Compound; System; Method; Remark; Result
uncovered (111) face of CoSi2 with a terminal silicon–cobalt–silicon trilayer; Si atom (bonded to 2 H and 2 I) of intact adsorbed SiH2I2, coverage 0.91 × 10¹⁴ cm⁻²; RPBE ΔSCF on r2SCAN+rVV10 geometries; "not checked against measurements; at best metastable, as a reacted form is lower"; Si 2p3/2 core-level shift (CLS) referenced to Si with 2 H and 2 I neighbors in the free SiH2I2 molecule, with the adsorbate-free substrate's work function added -1.84 eV
bare C54-phase TiSi2(001); Si atom (bonded to 2 H and 2 Cl, and to Ti and 2 Si of the surface) of intact adsorbed SiH2Cl2, coverage 0.64 × 10¹⁴ cm⁻²; PBEsol ΔSCF on r2SCAN+rVV10 geometries; "not checked against measurements; the thin slab distorts; the surface is metastable, as it has a lower form; at best metastable, as a reacted form is lower"; Si 2p3/2 core-level shift (CLS) referenced to Si with 2 H and 2 Cl neighbors in the free SiH2Cl2 molecule, with the adsorbate-free substrate's work function added -3.90 eV
bare alpha-Al2O3 (0001); "Si atom (in C2H7Si; bonded to H and 2 C, and to O of the surface) of reacted SiHMe3 (split into C2H7Si (on Al and O) and CH3 (on Al)), coverage 0.73 × 10¹⁴ cm⁻²"; r2SCAN ΔSCF on r2SCAN+rVV10 geometries; "not checked against measurements; other products may be lower"; "core-level Si 2p3/2 binding-energy shift (relative to Si bonded to H and 3 C in gaseous SiHMe3) 0.87 eV; initial-state part of the Si 2p3/2 shift (relative to Si bonded to H and 3 C in gaseous SiHMe3) 1.88 eV; final-state (screening) part of the Si 2p3/2 shift (relative to Si bonded to H and 3 C in gaseous SiHMe3) -1.01 eV"
bare NiSi(010), in the setting Pnma, whose b is the shortest axis; "Si atom (in Cl4Si2; bonded to 2 Cl and Si, and to Si of the surface) of reacted Si2Cl6 (split into Cl4Si2 (on Ni and Si) and 2 × Cl (on Si)), coverage 0.89 per nm²"; r2SCAN ΔSCF on r2SCAN+rVV10 geometries; "not checked against measurements; the thin slab distorts; the surface is metastable, as it has a lower form; other products may be lower"; "Si 2p3/2 CLS (reference: Si bonded to 3 Cl and Si in Si2Cl6 gas, adsorbate-free surface WF added) -3.55 eV; Si 2p3/2 XPS shift, initial-state part (ref. Si bonded to 3 Cl and 1 Si in Si2Cl6 gas, Φ of adsorbate-free surface added) -0.93 eV; screening contribution to the Si 2p3/2 binding energy shift with respect to Si bound to 3 Cl and Si in gaseous Si2Cl6 (adsorbate-free surface work function added) -2.62 eV"
OH-terminated α-cristobalite SiO2(101) bearing 4.9 single Si–OH groups per square nanometer; "Si atom (in a molecule with no bond to the surface; bonded to N and 3 C; one of 2 alike) of intact adsorbed SiMe3(NHSiMe3), coverage 0.61 × 10¹⁴ cm⁻²"; HSE06 ΔSCF on r2SCAN+rVV10 geometries; not checked against measurements; core-level Si 2p3/2 binding-energy shift (relative to Si bonded to N and 3 C in gaseous SiMe3(NHSiMe3)) 0.08 eV
clean (110) surface of tungsten; "Si atom (in C2H6Si; bonded to 2 C, and to 3 W of the surface) of the adsorbed product of the step SiMe3* → SiMe2* + Me* (earlier: SiMe3(NMe2) dissociates at its bond to NMe2), coverage 0.88 × 10¹⁴ cm⁻²"; PBEsol ΔSCF on r2SCAN+rVV10 geometries; "not checked against measurements; the product may have lower forms"; core-level Si 2p3/2 binding-energy shift (relative to Si bonded to N and 3 C in gaseous SiMe3(NMe2), after adding the adsorbate-free surface's work function) -1.44 eV
clean (111) surface of copper; Si atom (bonded to 3 H, and to 3 Cu of the surface) of intact adsorbed SiH3, coverage 1.14 × 10¹⁴ cm⁻²; RPBE ΔSCF on r2SCAN+rVV10 geometries; not checked against measurements; XPS chemical shift of Si 2p3/2 vs. Si bonded to 4 H in SiH4(g) (adsorbate-free surface work function added) -2.85 eV
bare amorphous InGaZnO4; "Si atom (in H8NSi3; bonded to 3 H and N; Si-N 1.77 Å) of reacted trisilylamine (split into H8NSi3 (on O and Zn) and H (on Ga)), coverage 0.86 per nm²"; r2SCAN ΔSCF on r2SCAN+rVV10 geometries; "not checked against measurements; one small patch, and a learned potential made the glass; other products may be lower"; "Si 2p3/2 binding energy shift relative to Si bonded to 3 H and N in gas-phase SiH3(NSi2H6) 0.49 eV; initial-state part of the Si 2p3/2 shift (relative to Si bonded to 3 H and N in gaseous SiH3(NSi2H6)) 1.80 eV; final-state (screening) part of the Si 2p3/2 shift (relative to Si bonded to 3 H and N in gaseous SiH3(NSi2H6)) -1.31 eV"
clean RuAl(110) surface; Si atom (bonded to 4 I, and to Al of the surface) of intact adsorbed SiI4, coverage 1.00 × 10¹⁴ cm⁻²; r2SCAN ΔSCF on r2SCAN+rVV10 geometries; "not checked against measurements; at best metastable, as a reacted form is lower"; "XPS chemical shift of Si 2p3/2 vs. Si bonded to 4 I in SiI4(g) (adsorbate-free surface work function added) -3.65 eV; Si 2p3/2 BE shift due to initial-state effects, relative to Si with bonds to 4 I in SiI4 vapor, with the adsorbate-free surface's WF added -1.45 eV; relaxation contribution to the Si 2p3/2 chemical shift relative to Si bonded to 4 I in the free SiI4 molecule, after addition of the adsorbate-free substrate's work function -2.20 eV"
amorphous HfO2 with 6.7 OH per nm²; Si atom (bonded to N and 3 C) of intact adsorbed SiMe3(NMe2), coverage 0.84 per nm²; PBEsol ΔSCF on r2SCAN+rVV10 geometries; "not checked against measurements; one small patch, and a learned potential made the glass"; Si 2p3/2 BE shift relative to gas-phase TMSDMA (Si bonded to N and 3 C) -0.55 eV
clean MgO(100) surface; Si atom (bonded to 3 H and N, and to O of the surface) of intact adsorbed trisilylamine, coverage 0.71 × 10¹⁴ cm⁻²; HSE06 ΔSCF on r2SCAN+rVV10 geometries; "not checked against measurements; at best metastable, as a reacted form is lower"; Si 2p3/2 binding energy shift relative to Si bonded to 3 H and N in gas-phase SiH3(NSi2H6) -1.57 eV
clean (0001) surface of ruthenium; "Si atom (in C8H20N2Si; bonded to 2 N, and to 2 Ru of the surface) of reacted SiH2(NEt2)2 (split into C8H20N2Si (on Ru) and 2 × H (on Ru)), coverage 0.63 × 10¹⁴ cm⁻²"; r2SCAN ΔSCF on r2SCAN+rVV10 geometries; "not checked against measurements; other products may be lower"; "core-level Si 2p3/2 binding-energy shift (relative to Si bonded to 2 H and 2 N in gaseous SiH2(NEt2)2, after adding the adsorbate-free surface's work function) -0.81 eV; initial-state part of the Si 2p3/2 shift (relative to Si bonded to 2 H and 2 N in gaseous SiH2(NEt2)2, after adding the adsorbate-free surface's work function) 2.06 eV; final-state (screening) part of the Si 2p3/2 shift (relative to Si bonded to 2 H and 2 N in gaseous SiH2(NEt2)2, after adding the adsorbate-free surface's work function) -2.87 eV"
adsorbate-free β-Ga2O3(010); "Si atom (in C3H9Si; bonded to 3 C, and to O of the surface) of the adsorbed product of the step SiMe3(NMe2) → SiMe3* + NMe2*, coverage 0.73 × 10¹⁴ cm⁻²"; HSE06 ΔSCF on r2SCAN+rVV10 geometries; "not checked against measurements; the surface is metastable, as it has a lower form; the product may have lower forms"; Si 2p3/2 BE shift relative to gas-phase TMSDMA (Si bonded to N and 3 C) 1.08 eV
bare (100)-oriented silicon surface with asymmetric dimers in a primitive (2×2) pattern; Si atom (bonded to O and 3 C) of intact adsorbed SiMe3(OH), coverage 0.85 × 10¹⁴ cm⁻²; PBEsol ΔSCF on r2SCAN+rVV10 geometries; "not checked against measurements; at best metastable, as a reacted form is lower"; core-level Si 2p3/2 binding-energy shift (relative to Si bonded to O and 3 C in gaseous SiMe3(OH)) 0.50 eV
β-Si3N4(0001) (6.0 OH/nm², 6.0 NH/nm²); "Si atom (in C3H9Si; bonded to 3 C, and to O of the surface) of the adsorbed product of the step O-H* + SiMe3(NMe2) → O-SiMe3* + HNMe2, coverage 0.67 × 10¹⁴ cm⁻²"; HSE06 ΔSCF on r2SCAN+rVV10 geometries; "not checked against measurements; the surface is metastable, as it has a lower form; the product may have lower forms"; Si 2p3/2 BE shift relative to gas-phase TMSDMA (Si bonded to N and 3 C) 0.65 eV
bare m-ZrO2(-111) surface; "Si atom (in C3H10NSi; bonded to N and 3 C) of reacted SiMe3(NHSiMe3) (split into C3H9Si (on O) and C3H10NSi (on Zr)), coverage 0.75 × 10¹⁴ cm⁻²"; PBEsol ΔSCF on r2SCAN+rVV10 geometries; "not checked against measurements; other products may be lower"; core-level Si 2p3/2 binding-energy shift (relative to Si bonded to N and 3 C in gaseous SiMe3(NHSiMe3)) -0.65 eV
clean (110) surface of molybdenum; "Si atom (in SiH; bonded to H, and to 4 Mo of the surface) of reacted SiH4 (split into SiH (on Mo) and 3 × H (on Mo)), coverage 0.89 × 10¹⁴ cm⁻²"; PBEsol ΔSCF on r2SCAN+rVV10 geometries; "not checked against measurements; other products may be lower"; XPS chemical shift of Si 2p3/2 vs. Si bonded to 4 H in SiH4(g) (adsorbate-free surface work function added) -3.25 eV
O-covered Ir(111) (0.25 ML, fcc sites, 2×2); Si atom (bonded to H and 3 C) of intact adsorbed SiHMe3, coverage 0.98 × 10¹⁴ cm⁻²; PBEsol ΔSCF on r2SCAN+rVV10 geometries; "not checked against measurements; at best metastable, as a reacted form is lower"; core-level Si 2p3/2 binding-energy shift (relative to Si bonded to H and 3 C in gaseous SiHMe3, after adding the adsorbate-free surface's work function) -0.21 eV
clean NiAl(110) surface; Si atom (bonded to H and N, and to 2 Ni of the surface) of intact adsorbed SiH3(NiPr2), coverage 1.08 × 10¹⁴ cm⁻²; RPBE ΔSCF on r2SCAN+rVV10 geometries; "not checked against measurements; partly dissociated, with a bond stretched by over 18%"; ΔBE(Si 2p3/2) vs. Si bonded to 3 H and N in SiH3(NiPr2)(g) (adsorbate-free surface work function added) -1.28 eV
clean (0001) surface of cobalt; "Si atom (in Cl2Si; bonded to 2 Cl, and to 3 Co of the surface) of reacted SiHCl3 (split into Cl2Si (on Co), H (on Co) and Cl (on Co)), coverage 1.19 × 10¹⁴ cm⁻²"; RPBE ΔSCF on r2SCAN+rVV10 geometries; "not checked against measurements; other products may be lower"; Si 2p3/2 binding energy shift vs. gaseous SiHCl3 (reference Si bonded to H and 3 Cl) after adding the work function of the surface without the adsorbate -4.18 eV
clean TiN(100) surface; Si atom (bonded to 2 H and 2 Cl, and to N of the surface) of intact adsorbed SiH2Cl2, coverage 0.86 × 10¹⁴ cm⁻²; r2SCAN ΔSCF on r2SCAN+rVV10 geometries; "not checked against measurements; at best metastable, as a reacted form is lower"; "Si 2p3/2 core-level shift (CLS) referenced to Si with 2 H and 2 Cl neighbors in the free SiH2Cl2 molecule, with the adsorbate-free substrate's work function added -4.21 eV; ΔE_initial(Si 2p3/2) relative to Si bonded to 2 H and 2 Cl in SiH2Cl2(g), after adding the work function Φ of the adsorbate-free surface -0.85 eV; final-state (screening) part of the Si 2p3/2 shift (relative to Si bonded to 2 H and 2 Cl in gaseous SiH2Cl2, after adding the adsorbate-free surface's work function) -3.36 eV"
hydroxyl-terminated bixbyite In2O3(111) with 3.4 bridging OH groups per square nanometer; "Si atom (in C3H9Si; bonded to 3 C, and to O of the surface) of the adsorbed product of the step O-H* + SiMe3(NMe2) → O-SiMe3* + HNMe2, coverage 0.56 × 10¹⁴ cm⁻²"; PBEsol ΔSCF on r2SCAN+rVV10 geometries; "not checked against measurements; the product may have lower forms"; Si 2p3/2 BE shift relative to gas-phase TMSDMA (Si bonded to N and 3 C) -1.04 eV
bare (100)-oriented germanium surface with asymmetric dimers in a primitive (2×2) pattern; "Si atom (in Cl3Si; bonded to 3 Cl, and to Ge of the surface) of reacted SiCl4 (split into Cl3Si (on Ge) and Cl (on Ge)), coverage 0.78 × 10¹⁴ cm⁻²"; PBEsol ΔSCF on r2SCAN+rVV10 geometries; "not checked against measurements; other products may be lower"; shift in Si 2p3/2 core ionisation energy relative to silicon attached to 4 Cl in SiCl4 gas -3.10 eV
clean (111) surface of rhodium; "Si atom (in Cl2Si; bonded to 2 Cl, and to 3 Rh of the surface; one of 2 alike) of reacted Si2Cl6 (split into 2 × Cl2Si (on Rh) and 2 × Cl (on Rh)), coverage 1.01 × 10¹⁴ cm⁻²"; r2SCAN ΔSCF on r2SCAN+rVV10 geometries; "not checked against measurements; other products may be lower"; "Si 2p3/2 CLS (reference: Si bonded to 3 Cl and Si in Si2Cl6 gas, adsorbate-free surface WF added) -3.52 eV; Si 2p3/2 XPS shift, initial-state part (ref. Si bonded to 3 Cl and 1 Si in Si2Cl6 gas, Φ of adsorbate-free surface added) -0.78 eV; screening contribution to the Si 2p3/2 binding energy shift with respect to Si bound to 3 Cl and Si in gaseous Si2Cl6 (adsorbate-free surface work function added) -2.74 eV"